Formula, Symmetry, System, Functional, Result, experiment
Al16P8I13Br11, P1, -, r2SCAN, density 3.62 g/cc; formation energy with respect to competing phases 50 meV per atom; E_coh 3.27 eV atom⁻¹, -
NaCoSi, P4/nmm, -, r2SCAN, formation energy per atom -0.16 eV atom⁻¹, -
Tm3Bi13O24, P1, -, r2SCAN, V/N 17.1 Å³/atom, -
W4TeS7(11-20), R3m, -, r²SCAN+D4, E_surf 1.49 J/m^2, -
chalcopyrite CuInS2, I-42d, (110) surface, r²SCAN+rVV10, ionization potential (IP) 5.22 eV, CuInS2 (I-42d): ionisation energy = 5.05 eV
Rb2HfF6, P-3m1, -, r2SCAN, shear modulus G 15 GPa; tensile modulus 38 GPa, -
ScTa5C6(131), C2/m, -, r2SCAN, E_surf 1.71 J/m^2, -
Ge10O17, P1, -, r2SCAN, formation energy per atom -1.63 eV atom⁻¹, -